Within transition-state theory on r2SCAN+rVV10, the reaction O-H* + Hf(OtBu)4 → O-Hf(OtBu)3* + tBuOH (Hf(OtBu)4 = tetrakis(tert-butoxo)hafnium) at a full inhibitor layer of bis(dimethylamino)dimethylsilane (bound by SiMe2(NMe2)2 + H* → SiC4H12N* + C2H7N; 2.1 per nm²), less one molecule per cell, on amorphous SiO2 with 4.1 OH per nm² (1.45 nm² cell, gas at 10 Pa) (remark: not checked against measurements; one patch of a glass that a learned potential made; the reference layer relaxed to a lower form; the slab has a lower form; with estimated vibrations) is found to have a log10 k_r (reverse reaction, k_r in s⁻¹) at 250 °C of 9.4, a −k_B d ln k_des/d(1/T) of the gaseous product at 250 °C of 0.26 eV, a log10(A_des / s⁻¹) for the gaseous product at 250 °C of 14.5, a log10 k in s⁻¹ for the product desorption step at 250 °C of 12.1 and a log10 of the fraction of impinging molecules that react at 250 °C of -5.0.
A random distribution of interstitial carbon in scandium trialuminide (Al3Sc) [Pm-3m] (defect-to-lattice-site ratio 5.8:100, frozen ions, orientationally averaged) was studied in LDA + Kubo-Greenwood on PBEsol geometries (remark: not checked against measurements), where its ρ_0 equals 70.6 μΩ cm and its residual resistivity per unit defect concentration equals 12 μΩ cm per % of sites.